{"compound": "AsOF", "space_group": "Cc", "method": "DFT-HSE06", "calculated band gap [eV]": 5.52}